Computed values

With HSE06, of the electrons alone, at long wavelengths, we obtain for trigonal MgZn$_2$As$_2$ (space group P$\bar{3}$m1, no. 164) a Δn of 0.000 and a RI of 3.500.
Calculations on hexagonal CuBe$_3$ (space group P6$_3$/mmc, no. 194) with r2SCAN yield a density ρ of 4.27 g/cc, a formation energy with respect to competing phases of 53 meV atom⁻¹, a cohesive energy of the solid of 3.89 eV per atom and a DOS at E$_F$ of 0.20 per eV per atom.
With PBEsol, we obtain for tetragonal Ni$_4$Be$_2$H (space group P4/mmm, no. 123) a ΔE$_f$ of -0.32 eV per atom.
With r2SCAN+rVV10, we obtain for tetragonal TlBiS$_2$ (space group I4$_1$/amd, no. 141) a density ρ of 7.62 g/cc, a cohesive energy of the solid of 3.14 eV per atom and a DOS at E$_F$ of 0.112 per eV per atom.
With r2SCAN+rVV10, we obtain for Ca4NiN3 (space group Amm2) a ΔE$_f$ of -0.86 eV per atom.
Calculations on K4SbTe7 (space group P-4m2) with r2SCAN+rVV10, from the Fermi surface yield an average plasma frequency ω$_p$ of 6.62 eV.
With r2SCAN+rVV10, we obtain for tetragonal CsLi$_2$TlCl$_4$ (space group P$\bar{4}$m2, no. 115) a ΔE$_f$ of -1.91 eV per atom.
With r2SCAN, we obtain for trigonal LiPd$_3$Al$_6$ (space group P$\bar{3}$m1, no. 164) a width of the transparency window above the lowest plasmon of 0.00 eV, a spectral bandwidth of optical hyperbolicity of 0.00 eV, a C*$_{ab}$ of 56, a lightness index L* of 89, a redness (a*) of 0.00 and a b* color value (+ yellow, − blue) of 56.
With PBE0, we obtain for monoclinic RbKTa$_2$O$_6$ (space group Cm, no. 8) a net magnetization of 0.00 μB/atom.
Calculations on monoclinic Rb$_3$BN$_2$ (space group C2/c, no. 15) (gap: HSE06, wavelength: 589, thickness: 500) with an independent-particle absorption spectrum (r2SCAN, shifted to HSE06's gap) yield a calculated absorption onset offset E$_{onset}$ − E$_g$ of 0.96 eV, a polarization anisotropy of the absorption onset of 0.33 eV, an α(589 nm) of 0.00 per μm, a maximum theoretical power conversion efficiency (PCE) of a solar absorber layer 500 nm thick of 2.5 %, an optical constant n at 589 nm of 1.90 and a refractive-index anisotropy at 589 nm of 0.188.
With r2SCAN, we obtain for tetragonal Tl$_2$PbSb (space group P4/nmm, no. 129) a direction-averaged CLTE at 300 K (full QHA with r2SCAN) of 46.3 ppm/°C, a degree of cancellation of the positive thermal expansivity contribution by negative-γ phonon modes at T = 300 K (r2SCAN meta-GGA) of 0.0 % and an adiabatic temperature rise per unit pressure at 300 K from r2SCAN of 21.1 K/GPa.
With r2SCAN, we obtain for Ag4TeSeS6 (space group Cm) a density ρ of 4.94 g/cc and a cohesive energy of the solid of 2.86 eV per atom.
With r2SCAN+rVV10, we obtain for ThBr2Cl2 (space group C2/m) a calculated Kane energy at the minimum direct band gap of 0.00 eV.
With r2SCAN, we obtain for NiGeS (space group Pca21) an ε$_∞$ of 25.42, a lowest optical phonon frequency of 126 cm^-1, a maximum zone-center phonon frequency with LO-TO splitting of 381 cm^-1, a maximum principal refractive index n$_{max}$ of 5.09 and a mean Born effective charge Z* of nickel of -2.56 e.
Experimentally, ZnIn2S4 (phase not stated) has a band gap of 2.6 eV (single crystal, photoelectric measurements). Calculations on hexagonal ZnIn$_2$S$_4$ (space group P3m1, no. 156) with HSE06 yield a calculated band-gap energy of 1.23 eV.
Calculations on orthorhombic Ba$_2$BeSi$_3$ (space group Imm2, no. 44) with PBEsol yield an Allen–Dynes logarithmic average frequency of 15.9 meV, a defect-free London length λ$_L$ of 76 nm, a coherence length ξ of the defect-free superconductor of 1002 nm and an electron–phonon coupling constant times mean square phonon energy of 203 meV².
Calculations on rhombohedral CaMgGe$_2$O$_6$ (space group R3, no. 146) with r2SCAN yield an electronic part of the relative permittivity at the r²SCAN level of 3.51.
Calculations on rhombohedral Zr$_5$Sn$_2$C$_3$ (space group R$\bar{3}$m, no. 166) with r2SCAN+rVV10 yield a ΔE$_f$ of -0.96 eV per atom.
With rev-vdW-DF2, we obtain for monoclinic InGa$_2$Se$_3$ (space group C2/m, no. 12) a net magnetization of 0.00 μB/atom.
With GW (G₀W₀@r2SCAN), we obtain for hexagonal SrCaAs$_2$ (space group P$\bar{6}$2m, no. 189) a calculated band-gap energy of 1.04 eV.
Calculations on orthorhombic SrOsO$_3$ (space group Pnma, no. 62) with r2SCAN yield a minimum plasma energy over polarizations of 3.10 eV, a flat-surface absorptance averaged over the solar spectrum of 65 %, a LSPR quality factor −ε′/ε″ (λ = 633 nm) of 0.00, a reflectance R at λ = 633 nm of 14 %, a visible light transmission (VLT) at 10 nm film thickness of 76 % and a reflectance contrast between polarisations at 633 nm of 1 points.
With r2SCAN, averaged at 300 K, we obtain for monoclinic InS (space group C2/m, no. 12) a ⟨m$_h$*⟩ of 0.39 mₑ.
With r2SCAN, we obtain for trigonal Ti$_3$NbPb$_2$C$_2$ (space group P3m1, no. 156) a ΔE$_f$ of -0.60 eV per atom.
Calculations on hexagonal Mg$_3$Pt$_2$ (space group P6/mmm, no. 191) with r2SCAN+rVV10 yield a density ρ of 5.46 g/cc, a cohesive energy of the solid of 3.92 eV per atom and a DOS at E$_F$ of 0.236 per eV per atom.